We ran r2SCAN on a disordered solid solution of V$_{0.125}$In$_{0.875}$N in P6$_{3}$mc, no. 186 and found that its mean magnitude of m$_{s}$(V) inside atomic spheres is 1.31 μB. When 2H-AgFeO$_{2}$ (11$\bar{2}$0) in P6$_{3}$/mmc, no. 194 (terminated by a half-occupied layer of AgFeO$_{2}$ over AgFeO$_{2}$) is calculated with r²SCAN+U, the m$_{loc}$ of the uppermost Fe sites is 3.72 μB. We ran r²SCAN with HSE06 band edges on a Se self-interstitial in cubic Zn$_{4}$SeS$_{3}$ in P$\bar{4}$3m, no. 215 and found that its unpaired-electron count n$_{unp}$ at a net charge of +2 is 0.00, its unpaired-electron count n$_{unp}$ at a net charge of +1 is 1 and its unpaired-electron count n$_{unp}$ at a net charge of 0 is 0.00. When an As monovacancy paired with a H interstitial in zinc-blende GaAs in F$\bar{4}$3m, no. 216 is calculated with r2SCAN (remark: v_As–H_i can rearrange into a lower defect; v_As can rearrange into a lower defect), the binding energy E$_{b}$ for V$_\text{As}^{•}$ + H$_\text{i}^{•}$ -> (V$_\text{As}$–H$_\text{i}$)$^{••}$ (energy released on pairing) is 1.43 eV and the binding energy E$_{b}$ for V$_\text{As}$′ + H$_\text{i}^{•}$ -> (V$_\text{As}$–H$_\text{i}$)$^{×}$ (energy released on pairing) is 1.87 eV. When monoclinic AgHgVO$_{4}$ (10$\bar{1}$) in C2, no. 5 (terminated by O over O, from the bulk band edges) is calculated with r2SCAN, the E$_{vac}$ − E$_{VBM}$ is 6.7 eV. We ran r2SCAN on the (1-10) surface of Na2ZrGe2O7 in P-1 (ending in O over O) and found that its occupied surface-state energy referenced to the valence band top is 0.20 eV and its isotropic surface stress f (tensile positive) is 1.5 N/m. When the (115) surface of Sr5Rh14B10 in Fmmm (ending in Sr over 3 B) is calculated with r2SCAN, the γ$_{surf}$ is 1.6 J/m^2. We ran HSE06 on Mg incorporated on the In sublattice in tetragonal AgInTe$_{2}$ in I$\bar{4}$2d, no. 122 and found that its transition level ε(0/-1) measured from the VBM is 0.03 eV and its transition level ε(0/-1) measured down from the CBM is 0.96 eV. When Cl on O's site in tetragonal zircon BiVO4 in I41/amd is calculated with r²SCAN with HSE06 band edges (remark: further charges may be stable), the transition level ε(+1/0) measured from the VBM is 2.66 eV and the transition level ε(+1/0) measured down from the CBM is 1.09 eV. We ran r2SCAN on orthorhombic Pd$_{2}$Sb (100) in Cmc2$_{1}$, no. 36 (terminated by Pd$_{2}$Sb over Pd$_{2}$Sb) and found that its change in distance of the outermost Sb atoms from the slab midplane on relaxation is 0.03 Å. When the (010) facet of triclinic K$_{3}$GeO$_{3}$(NH$_{2}$) in P$\bar{1}$, no. 2 (terminated by K over H, from the bulk band edges) is calculated with HSE06, the E$_{vac}$ − E$_{VBM}$ is 4.7 eV. When N incorporated on the O sublattice paired with a H interstitial in cubic Y$_{2}$O$_{3}$ is calculated with HSE06 (remark: shallow levels aren't counted), the most negative stable charge state is -2 e. When Ga vacancy in Sr2GaAlSe5 in Cmc21 is calculated with r²SCAN+rVV10 with HSE06 band edges (remark: further charges may be stable), the zero-phonon line for electron capture in charge state +1 is 1.24 eV, the E$_{rel}$ (e⁻ capture at q = +1) is 0.88 eV, the mean energy of the phonons coupled to electron capture by a center of charge +1 is 18 meV, the lower bound on the electron–phonon coupling strength (Huang–Rhys S) for electron capture at defect charge +1 is 47.9 and the classical energy barrier to non-radiative electron capture by the defect in charge state +1 is 0.04 eV. We ran r²SCAN with HSE06 band edges on TaRuSb in F-43m and found that its p-type pinning level above the valence band edge is -0.02 eV and its E$_{C}$ − E$_{F}$ at the n-type dopability limit is -0.17 eV. We ran r²SCAN+rVV10 on orthorhombic SnBrCl (001) in Pnma, no. 62 (terminated by Br over Sn) and found that its γ$_{surf}$ is 0.2 J/m^2. We ran r2SCAN on the (110) surface of AgAuZn2 in Fm-3m (ending in AgAuZn2 over AgAuZn2) and found that its isotropic surface stress f (tensile positive) is 2.6 N/m. When Y incorporated on the Zr sublattice paired with an O monovacancy in zircon-type ZrSiO$_{4}$ is calculated with HSE06, the transition level ε(+1/-1) measured from the VBM is 3.67 eV and the transition level ε(+1/-1) measured down from the CBM is 2.78 eV. When O incorporated on the S sublattice in monoclinic RuPS in P2$_{1}$/c, no. 14 is calculated with HSE06 (remark: further charges may be stable), the transition level ε(+2/0) measured from the VBM is 0.17 eV, the transition level ε(+2/0) measured down from the CBM is 1.07 eV, the transition level ε(0/-1) measured from the VBM is 0.72 eV, the transition level ε(0/-1) measured down from the CBM is 0.51 eV, the transition level ε(-1/-2) measured from the VBM is 1.09 eV and the transition level ε(-1/-2) measured down from the CBM is 0.15 eV. We ran r²SCAN+rVV10 on the (110) face of Rb₂HgSnTe₄ in I4̄2m, No. 121 (outermost layer a half-occupied layer of Rb, subsurface Te) and found that its change in distance of the outermost Rb atoms from the slab midplane on relaxation is -0.28 Å. When As incorporated on the N sublattice paired with Sc incorporated on the Ga sublattice in wurtzite GaN in P6$_{3}$mc, no. 186 is calculated with HSE06 (remark: shallow levels aren't counted), the highest thermodynamically stable charge state is 2 e and the most negative stable charge state is 0 e. We ran r2SCAN on a neutral O monovacancy in monoclinic La$_{2}$SiO$_{5}$ in C2/c, no. 15 (8f position, fractional coordinates 0.21, 0.13, 0.66, oxygen-rich environment) and found that its E$_{form}$ is 6.1 eV. When the (11$\bar{1}$) facet of monoclinic Ca$_{2}$V$_{2}$O$_{7}$(O$_{2}$) in C2/c, no. 15 (terminated by Ca over 2 O) is calculated with r2SCAN, the change in distance of the outermost Ca atoms from the slab midplane on relaxation is -0.33 Å. We ran r²SCAN with HSE06 band edges on S vacancy in antifluorite Na2S in Fm-3m (in the growth that favours it most) (remark: further charges may be stable) and found that its formation energy ΔE$_{f}$ with the Fermi level at the center of the bandgap is -0.01 eV. We ran r²SCAN+rVV10 with HSE06 band edges on Ge incorporated on the P sublattice in orthorhombic SiP (position 4a, x/a = 0, y/b = 0.0, z/c = 0.64) and found that its zero-phonon line for electron capture in charge state 0 is 1.33 eV, its E$_{rel}$ (e⁻ capture at q = 0) is 0.28 eV, its mean energy of the phonons coupled to electron capture by a center of charge 0 is 30 meV, its lower bound on the electron–phonon coupling strength (Huang–Rhys S) for electron capture at defect charge 0 is 9.6, its classical energy barrier to non-radiative electron capture by the defect in charge state 0 is 0.97 eV and its emission maximum assuming radiative electron capture by a center of charge 0 is 1.05 eV.